DFT results

Task: estimate the r2SCAN+rVV10 result for the reaction O-H* + Ru(acac)3 → O-Ru(acac)2* + Hacac (Ru(acac)3 = tris(acetylacetonato)ruthenium) at a full inhibitor layer of acetic acid (bound by AcOH + OH* → C2H3O2* + H2O; 3.4 per nm²), less one molecule per cell, on amorphous SiO2 with 4.1 OH per 100 Å² of surface (1.45 nm² supercell) (remark: one patch of a glass that a learned potential made; the slab has a lower form).
Answer: Bader charge of the reacting H atom at the transition state 0.66 e and Bader charge of the reacting Ru atom at the transition state 1.70 e

Task: estimate the r²SCAN result for H interstitial defect in a low-density amorphous InGaZnO4 network (5.24 g cm⁻³) (number of atoms: 168, sample index: 8) (remark: a learned potential made the glass; the activation energy is too high, to judge by measurements).
Answer: long-range migration barrier from the deepest site (charge +1) 1.61 eV